Crystal	Space group	Case	Method	Result
TaPt	Cmcm	-	r2SCAN	maximum distance from Ta to its first-shell neighbors 2.831 Å
Ta2O5	Cmmm	-	HSE06	maximum distance from Ta to its first-shell neighbors 2.198 Å
TaPd2	Immm	+1.2% biaxial strain in the (001) plane	r2SCAN	maximum distance from Ta to its first-shell neighbors 2.908 Å; (001) out-of-plane strain -1.012 %
TaSi	#62	ε_[001] = -1%, uniaxial	r2SCAN	maximum distance from Ta to its first-shell neighbors 2.680 Å; average lateral strain 0.319 %
Ta4Au	Fmmm	-3% biaxial strain in the (010) plane	r2SCAN	maximum distance from Ta to its first-shell neighbors 3.329 Å; (010) out-of-plane strain 3.423 %
Ni₄TaHfSi₄	#65	-	r2SCAN	maximum distance from Ta to its first-shell neighbors 3.047 Å